{"compound": "In3AsS3", "space_group": "Cm", "method": "PBEsol", "frequency of the lowest Γ-point optical mode (negative values denote imaginary frequencies) [cm^-1]": 27.34}
{"compound": "cubic Zr3InN", "space_group": "Pm-3m, #221", "method": "rVV10", "average volume per atom [Å^3/atom]": 18.7}